First-principles data

Q: What does HSE06 give for Cu₃MnV₄O₁₄ (P1, No. 1)?
A: The theoretical smallest direct gap is 2.10 eV.

Task: estimate the HSE06 result for TlAcNb₂O₇ (P4/mmm, No. 123).
Answer: theoretical smallest direct gap 3.33 eV, theoretical electronic band gap Eg with SOC included 2.98 eV and theoretical direct gap Eg,dir with spin-orbit coupling included 3.17 eV